At the DFT-PBEsol level, PtPdGeSi (No. 6) (1/1 superlattice) (remark: doubtful: it includes the strain energy of another functional's geometry) shows a formation energy per atom of -0.58 eV/atom.
According to PET-OMAD-S (machine-learned potential), W2NbTaC2N2 (No. 25) (3/3 superlattice) has a formation energy per atom of -0.75 eV/atom.
At the DFT-PBEsol level, CuPt-ordered Ga2PAs (No. 160) shows a formation energy per atom of -0.35 eV/atom.
According to BLYP, PtPdTi2GeSi (No. 25) (1/1 superlattice) (remark: doubtful: it includes the strain energy of another functional's geometry) has a formation energy per atom of -0.74 eV/atom.
At the DFT-r2SCAN level, La2Br3Cl3 (No. 147) (2/2 superlattice) shows a formation energy per atom of -2.61 eV/atom.
At the PBE+D3 level, In3NAs2 (No. 44) shows a formation energy per atom of -0.07 eV/atom.
At the MACE-MPA-0 (machine-learned potential) level, Ba2ZrTiO6 (Pmm2) shows a formation energy per atom of -3.30 eV/atom.
At the PET-OMAD-S+D3(BJ) (machine-learned potential) level, Al2Ga2PAs2Sb (Amm2) (1 + 1 superlattice) shows a formation energy per atom of -0.24 eV/atom.
At the DFT-PBEsol level, SnTiHf2C2O2 (No. 6) (2/2 superlattice) shows a formation energy per atom of -1.39 eV/atom.
At the DFT-PBEsol level, Ni2Pd2SeSTe2 (No. 156) (1/1 superlattice) shows a formation energy per atom of -0.20 eV/atom.
According to DFT-PBEsol, HfTiN (P-421m) (2 + 2 superlattice) (remark: doubtful: it includes the strain energy of another functional's geometry) has a formation energy per atom of -1.39 eV/atom.
At the DFT-PBEsol level, NbWRe2P4 (Pmm2) (1 + 1 superlattice) shows a formation energy per atom of -0.51 eV/atom.
At the rev-vdW-DF2 level, an ultrathin sheet of GeSb2Te4 shows a formation energy per atom of -0.06 eV/atom.
At the DFT-r2SCAN level, ReScCaSrO6 (No. 166) (2/2 superlattice) (remark: doubtful: it includes the strain energy of another functional's geometry) shows a formation energy per atom of -2.85 eV/atom.
According to DFT-r2SCAN, Ti2ZrHfSi2Ge2 (No. 6) (1/1 superlattice) has a formation energy per atom of -0.78 eV/atom.
According to PET-MAD-S 1.6 (machine-learned potential), Y3SiGeF (No. 115) (2/2 superlattice) has a formation energy per atom of -1.32 eV/atom.
According to LAK, BiSnNi2 (No. 187) (3/3 superlattice) (remark: doubtful: it includes the strain energy of another functional's geometry) has a formation energy per atom of 0.12 eV/atom.
According to DFT (LDA), Pb2GeSn (No. 115) has a formation energy per atom of 0.18 eV/atom.
At the DFT-PBE level, Ga3SbPAs (No. 6) (2/2 superlattice) shows a formation energy per atom of -0.27 eV/atom.
At the DFT-PBEsol level, Zn4TeSeS2 (No. 8) (1/1 superlattice) shows a formation energy per atom of -0.62 eV/atom.
At the DFT-PBEsol level, ZrHfS2Te2 (No. 6) (remark: doubtful: it includes the strain energy of another functional's geometry) shows a formation energy per atom of -1.22 eV/atom.
At the DFT-PBEsol level, Eu2STe (No. 123) shows a formation energy per atom of -1.86 eV/atom.
According to PET-OMAD-S (machine-learned potential), InAlTi6C2 (No. 51) (2/2 superlattice) has a formation energy per atom of -0.64 eV/atom.
According to DFT-PBEsol, InAlB4P4As2 (No. 115) (2/2 superlattice) has a formation energy per atom of -0.07 eV/atom.